Computed values

compound	case	method	remark	result
the reaction AlH(CH3)2* → Al(CH3)2* + H* on Al-terminated γ-TiAl(110)	-	optB88-vdW//rev-vdW-DF2	this method puts whole depositions too far uphill	reaction energy for separately adsorbed reactants and products -0.24 eV
surface reaction Al(CH3)2Cl_ads → Al(CH3)2_ads + Cl_ads on single-crystal Mo(110)	-	rev-vdW-DF2	this method puts whole depositions too far uphill	reaction energy for separately adsorbed reactants and products -0.43 eV
non-crystalline Al2O3 with 7.2 surface OH groups per square nanometer	reaction O-[C4H12NSi]* + Mo(NtBu)2(NMe2)2 → O-Mo(NtBu)2(NMe2)* + [C4H12NSi]NMe2 (Mo(NtBu)2(NMe2)2 = bis(tert-butylimido)bis(dimethylamido)molybdenum) at a full inhibitor layer of bis(dimethylamino)dimethylsilane (bound by SiMe2(NMe2)2 + H* → SiC4H12N* + C2H7N; 1.8 per nm²), less one molecule per cell,, 1.11 nm² cell	optB88-vdW//r2SCAN+rVV10	not checked against measurements; one patch of a glass that a learned potential made; other bonds change too; the slab has a lower form	reaction energy before product desorption, relative to the separated reactants -0.21 eV; ΔE_r for non-interacting reactants going to non-interacting products 0.19 eV
reaction IrO(EtCp)* → IrO* + (EtCp)* on Ir(111)	-	RPBE//rev-vdW-DF2	this method puts whole depositions too far uphill	reaction energy for separately adsorbed reactants and products -0.55 eV
SiClI2_ad → SiClI_ad + I_ad on TiSi2(021) (C49 phase, Si termination, axes b > c > a)	-	r2SCAN+rVV10//rev-vdW-DF2	not checked against measurements; the surface itself rearranges; an adsorbate has partly split	reaction energy for separately adsorbed reactants and products -0.78 eV
the reaction CH3NH* → CH3N* + H* on Si-terminated Mo3Si(110)	-	rev-vdW-DF2	not checked against measurements	reaction energy for separately adsorbed reactants and products 0.31 eV
reaction Ni(CH2CHCH2)* → Ni* + CH2CHCH2* on Ni-terminated δ-Ni2Si(100) (axes b < a < c)	-	r2SCAN+rVV10//rev-vdW-DF2	this method puts whole depositions too far uphill	reaction energy for separately adsorbed reactants and products 0.21 eV
otherwise clean AlN(10-10) surface	reaction C2H5* + H* → C2H6(g) (recombinative desorption) at two bonded surface atoms (Al-C2H5 and N-H), 1.23 nm² cell	rev-vdW-DF2//r2SCAN+rVV10	not checked against measurements	reaction energy to the separated products 1.45 eV; ΔE(ads. products), pre-desorption reaction energy 1.04 eV; energy required to desorb the gaseous product 0.40 eV